Computed values

With RPBE at r²SCAN's lattice, we obtain for a substitutional Mg impurity at the Al site complexed with a substitutional Si impurity at the Al site in AlN (C1-symmetric defect with net charge +1) a mean distance from Si to 4 N neighbours (for the defect's Si) of 1.774 Å.